bare cubic TaN(100), recoil ejection of N from the surface, outermost N atom with 5 N-Ta bonds to the surface, 7.99 eV recoil along the outward surface normal, 0.77 nm² cell, 0 K, single trajectory / r2SCAN molecular dynamics / site-projected magnetic moment of the N (atomic spheres) at 5.21 fs 0.01 Bohr magnetons / site-projected magnetic moment of the N (atomic spheres) at 10.87 fs 0.01 Bohr magnetons / site-projected magnetic moment of the N (atomic spheres) at 16.46 fs 0.07 Bohr magnetons / site-projected magnetic moment of the N (atomic spheres) at 25.55 fs 1.26 Bohr magnetons / site-projected magnetic moment of the N (atomic spheres) at 38.98 fs 1.63 Bohr magnetons / site-projected magnetic moment of the N (atomic spheres) at 55.73 fs 1.77 Bohr magnetons
clean (10-10) surface of AlN, recoil ejection of N from the surface, outermost N atom with 3 N-Al bonds to the surface, 11.28 eV recoil along the outward surface normal, 0.93 nm² cell, 0 K, single trajectory / r2SCAN molecular dynamics / site-projected magnetic moment of the N (atomic spheres) at 51.02 fs 1.77 Bohr magnetons / site-projected magnetic moment of the N (atomic spheres) at 61.87 fs 1.83 Bohr magnetons / site-projected magnetic moment of the N (atomic spheres) at 75.2 fs 1.88 Bohr magnetons